At the PET-OMat-S (machine-learned potential) level, the (001) surface plane of pyrite-type palladium diantimonide (film 9.7 angstroms in thickness) shows a surface energy of 0.41 J/m². According to DFT (r2SCAN), the (001) surface plane of protactinium dicarbide (PaC2) (I4/mmm) (film 9.1 angstroms in thickness) has a surface energy of 1.65 J/m². According to non-SCC DFTB+LJ (tight binding), the (10-10) surface of w-BN (P63mc) (11.1 Å film) has a surface energy of 1.16 J/m². According to PET-MAD-S 1.6 (machine-learned potential), the (100) surface plane of γ-TiCu (film 9.4 angstroms in thickness) has a surface energy of 2.34 J/m². According to DFT (r2SCAN), the (001) surface plane of MnP-type nickel monosilicide (film 5.6 angstroms in thickness) (remark: doubtful: it includes the strain energy of another functional's geometry) has a surface energy of 1.92 J/m². At the DFT (r2SCAN) level, the (110) surface of NbP (I41md) (5.9 Å film) (remark: doubtful: it includes the strain energy of another functional's geometry) shows a surface energy of 2.21 J/m². At the DFT-PBEsol level, the (11-20) surface plane of 15R-zinc sulphide (film 5.7 angstroms in thickness) shows a surface energy of 0.55 J/m². At the DFT-PBEsol level, the (100) surface of RuAl2 (I4/mmm) (4.7 Å film) (remark: doubtful: it includes the strain energy of another functional's geometry) shows a surface energy of 2.75 J/m².